Zr(NMe2)4 adsorbed on GaN(0001), with OH on three in four of the top Ga atoms and H2O on the rest, coverage 0.95 per nm², reacted: ZrC8H26N4 (with H2 from the surface, on O) by RPBE-D3//r2SCAN+rVV10 (remark: not checked against measurements; the slab has an unscreened polarization field; the surface is metastable, as it has a lower form; other products may be lower) → adsorption energy of the reacted state relative to the gas-phase molecule (negative if exothermic) -2.84 eV